{"formula": "Ni7Pt4Zn2In3N2", "sg": "P4/mmm, #123", "case": "(1 0 0) surface, spin polarisation off", "xc": "DFT-r2SCAN", "surface energy [J m⁻²]": 1.46}
{"formula": "Ag3TaTe2Se2", "sg": "F-43m, #216", "case": "(1 1 0) surface", "xc": "r2SCAN+rVV10", "surface energy [J m⁻²]": 0.37}
{"formula": "RbInO2", "sg": "Pna21, #33", "case": "(0 1 0) surface", "xc": "DFT-r2SCAN", "surface energy [J m⁻²]": 0.93}
{"formula": "Ba2CuInS4", "sg": "I-4, #82", "case": "(3 1 0) surface", "xc": "DFT-r2SCAN", "surface energy [J m⁻²]": 0.45}
{"formula": "LiCuO2", "sg": "P21/m", "case": "(100) surface", "xc": "r2SCAN+U+rVV10", "surface energy [J m⁻²]": 0.31}
{"formula": "Cs3ZnBr5", "sg": "I4/mcm, #140", "case": "(3 1 0) surface", "xc": "DFT-r2SCAN", "surface energy [J m⁻²]": 0.15}
{"formula": "TaNb38O40", "sg": "P1", "case": "(-111) surface", "xc": "DFT-r2SCAN", "surface energy [J m⁻²]": 1.93}
{"formula": "Pt2HfIn", "sg": "Fm-3m", "case": "(111) surface", "xc": "DFT-PBEsol", "remark": "perhaps lowered by a distortion", "surface energy [J m⁻²]": 1.40}
{"formula": "Mg22SnTe24", "sg": "P-42m", "case": "(110) surface", "xc": "r2SCAN+rVV10", "surface energy [J m⁻²]": 0.48}
{"formula": "Ag3AsO4", "sg": "I-42m", "case": "(112) surface", "xc": "DFT-r2SCAN", "surface energy [J m⁻²]": 0.47}
{"formula": "Cu9O10", "sg": "C2/m", "case": "(100) surface", "xc": "r2SCAN+U+rVV10", "surface energy [J m⁻²]": 0.40}
{"formula": "Ag13Cu10Te3I21", "sg": "Pmm2, #25", "case": "(0 1 1) surface", "xc": "r2SCAN+rVV10", "remark": "perhaps lowered by a distortion", "surface energy [J m⁻²]": 0.24}
{"formula": "orthorhombic SrTcO3", "case": "(0 1 1) surface", "xc": "DFT-r2SCAN", "surface energy [J m⁻²]": 1.73}
{"formula": "BaCu2Si2", "sg": "I4/mmm", "case": "(103) surface", "xc": "DFT-r2SCAN", "surface energy [J m⁻²]": 0.48}
{"formula": "Mg2CdTe3", "sg": "P42/mmc, #131", "case": "(1 1 2) surface", "xc": "r2SCAN+rVV10", "surface energy [J m⁻²]": 0.25}
{"formula": "Hf2Zn2GeSi", "sg": "C2/m, #12", "case": "(1 0 0) surface", "xc": "DFT-r2SCAN", "surface energy [J m⁻²]": 1.29}